Simulation summary

compound & symmetry & system & functional & remark & result \\
\hline
monoclinic Ni-Cu-Au compound NiCu$_{2}$Au & P2/m & - & LDA & - & formation energy 0.05 eV per atom \\
spinel MgRh2O4 & Fd-3m & - & MACE-MPA-0 (machine-learned potential) & - & formation energy -1.40 eV per atom \\
rhombohedral KO$_{3}$Br & R3m & (11$\bar{2}$0) slab, t$_{film}$ = 9.1 Å & HSE06 & - & computed bandgap 5.89 eV \\
orthorhombic tungsten molybdenum selenide (W$_{3}$MoSe$_{8}$) & Pmm2 & V$_\text{W}^{0}$ (site 2 of 3), supercell of 24 atoms & PBE+D3(BJ) & doubtful: the moment doesn't fit the electron count, so bands are partly filled on this k-mesh & M$_{tot}$ per cell 0.750 μB; largest atomic spin magnetic moment 0.097 μB \\
trigonal Nb$_{2}$S$_{3}$Te & P3m1 & V$_\text{Te}^{0}$, supercell of 24 atoms & optB88-vdW & doubtful & near-Fermi-level density of states (DOS, window half-width ≈ 0.4 eV) 0.574 states/eV per atom \\
rutile chromium dioxide & - & (001) slab, t$_{film}$ = 5.8 Å & r2SCAN & - & electron affinity χ 5.71 eV \\
orthorhombic PtSi & Pnma & As substituting for Si, 1 in 16 & PBEsol & - & substitution energy E$_{sub}$ 1.30 eV \\
W3Re & R-3m & (0001) surface, 5.4 Å film & revPBE & doubtful: it includes the strain energy of another functional's geometry & γ$_{surf}$ 3.26 J m-2 \\
monoclinic lanthanum yttrium scandium oxide (La$_{2}$YScO$_{6}$) & Pm & - & r2SCAN & doubtful & m$_{h}$* (harmonic average over directions) 2.695 m_e \\
cubic zinc cobalt sulfide (ZnCo$_{2}$S$_{4}$) & Fd$\bar{3}$m & Co$_\text{i}^{0}$, supercell of 28 atoms & PBEsol & - & largest displacement of a host atom 0.323 angstrom \\
Sc2BiO4Br & - & (101) film, about 7 Å thick (on the ordered crystal's own axes) & PBEsol & - & computed smallest valence-to-conduction band gap at the same k-point 3.011 eV \\
hexagonal MoSSe & P$\bar{6}$m2 & P$_\text{S}$, doped with 25% phosphorus & HSE06 & - & computed E$_{gap}$ (HOMO-LUMO) 0.000 eV \\